Calculated properties

V2TiHf2S10 (space group P-3m1, #164), neutral Ti antisite on the vanadium site (Ti_V), 45-atom cell by MVS → electronic density of states near the Fermi level (within about 0.4 eV) 0.284 states/eV per atom, spin polarization near the Fermi level 83.40 %, total magnetization of the cell 5.001 μB, maximum spin magnetic moment on a single atom 1.250 μB
In7GaAsSb7 (space group Cm), neutral As-on-In antisite (site 7 of 7), 48-atom cell by LC-ωPBE (remark: doubtful) → total magnetization of the cell 0.500 μB, maximum spin magnetic moment on a single atom 0.109 μB
D03 GaFe3, Pb substituting for Ga (Pb_Ga), 1 in 8 by r²SCAN (remark: doubtful) → total magnetization of the cell 61.31 μB
chalcopyrite CuBSe2(110) surface (space group I-42d, #122), 5.6 Å film by PBEsol → surface energy 0.35 J/m^2
Ir3Si (space group I4/mcm, #140), Rh substituting for Ir (Rh_Ir) (13-fold site), 1 in 24 by PBEsol → energy of substitution -0.16 eV
TiBaS4(001) surface (space group C2/c, #15), 8.3 Å film by r2SCAN+D3(BJ) → electron affinity (EA) 3.75 eV
Mn2NiO4 (space group Imma, #74), neutral O vacancy (V_O) (next to 3 Mn and 1 Ni), 28-atom cell by BLYP → total magnetization of the cell 2 μB, maximum spin magnetic moment on a single atom 4.193 μB
InZn3Ca2 (space group Cm, #8), Ag substituting for In (Ag_In), 1 in 4 by HISS → electronic density of states near the Fermi level (within about 0.4 eV) 0.396 states/eV per atom
MgAl2O4 (space group I41/amd), Pd substituting for Mg, 1 in 4 by PBEsol+DMFT → long-time d-shell moment in the paramagnet (maximum over sites) 1.719 μB, max. d-shell μ_inst 1.788 μB
Au8Rh (space group I4/mmm, #139) by PBEsol → mean atomic volume 16.6 Å³/atom
PtCo2Mo (space group I-4m2, #119) by HSE06 → net spin moment 0.81 μ_B/atom
AuSr4N2I (space group R-3m, #166), Se substituting for I (Se_I), 1 in 4 by PBEsol → energy of substitution 1.23 eV
Zn2Ag2La(100) surface (space group I4/mmm, #139), 4.3 Å film by HSE12s (remark: doubtful: it includes the strain energy of another functional's geometry) → surface energy 0.87 J/m^2
HgP2(11-20) surface (space group P63/mmc, #194), 6.6 Å film by MACE-MPA-0 (machine-learned potential) → surface energy 0.28 J/m^2
AlB2P2As(100) surface (space group C2, #5), 15.4 Å film by r2SCAN+SOC (remark: doubtful: it includes the strain energy of another functional's geometry) → surface energy 1.31 J/m^2
WC-type HfS (space group P-6m2), (11-20) surface, 6.7 Å film by r²SCAN → electron work function 3.51 eV
PtZr2Si2Ge, slab cut parallel to the (100) plane, about 8 Å thick (on the ordered crystal's own axes), with Sn for the outermost Ge by HSE06 → calculated E_gap 0.00 eV
Ni8Fe4Y (space group C2/m, #12), neutral interstitial O (O_i), 26-atom cell, from the pure elements by HSE06 (remark: doubtful: it includes the strain energy of another functional's geometry) → formation energy E_f -1.33 eV
4H(a)-TaSe2, Ga substituting for Ta (Ga_Ta) (site 3 of 3), 1 in 12 by HSE06+D3(BJ) → electronic density of states near the Fermi level (within about 0.4 eV) 0.455 states/eV per atom
Pb2IrLiO6 (space group R3, #146) by HSE06 → electronic density of states near the Fermi level (within about 0.4 eV) 0.292 states/eV per atom
Ta4WSe10 (space group Cm), sheet, 1 layer by MS-B86bl → calculated E_gap 0.00 eV
Sc4BBrCl4 (space group C2/m, #12) by PBEsol → electronic density of states near the Fermi level (within about 0.2 eV) 0.432 states/eV per atom, Hill shear modulus 27.15 GPa, Hill-averaged Young's modulus 65.41 GPa, Poisson's ratio (Voigt–Reuss–Hill average) 0.205, aggregate compressional wave velocity VP 4.697 km/s, transverse wave speed cT in a polycrystalline solid 2.861 km/s
AgBaP(11-20) surface (space group P63/mmc, #194), 8.9 Å film by HSE06 → surface energy 0.75 J/m^2
PbO2, slab cut parallel to the (110) plane, about 9 Å thick, with Se for the outermost O by vdW-DF2 → calculated direct band gap 0.482 eV
RhV4(010) surface (space group C2/m, #12), 4.1 Å film by r²SCAN → electron work function 4.51 eV
Co7Ti6 (space group R-3m, #166) by PBEsol → transverse wave speed cT in a polycrystalline solid 3.421 km/s, θD from elastic constants 491.3 K
TiS3 (space group P21/m, #11), Hf substituting for Ti (Hf_Ti), 1 in 8 by PET-MAD-S 1.6+D3(BJ) (machine-learned potential) → energy of substitution -0.89 eV
Hf2Si, (100) film, about 10 Å thick, with Zr for the outermost Hf by vdW-DF-cx → electron work function 2.24 eV
BiBa2 (space group I4/mmm, #139), neutral Ba vacancy (V_Ba) (8-fold site), 30-atom cell, Bi-rich by r2SCAN+SOC (remark: doubtful: it includes the strain energy of another functional's geometry) → formation energy E_f -1.22 eV
SnZnCu2O4 (space group C2/m, #12), neutral Sn vacancy (V_Sn), 32-atom cell by r²SCAN → maximum spin magnetic moment on a single atom 0.383 μB
CsHgInCl6 (space group P312), (11-20) surface, 10.1 Å film by HISS → IP 8.85 eV
Sn3PdSr2 (space group Fmmm, #69) by SevenNet-0 (machine-learned potential) → formation enthalpy -0.67 eV per atom